crystal; symmetry; theory; computed direct band gap [eV]
KScIn2Cl6; R-3; r2SCAN+rVV10; 3.36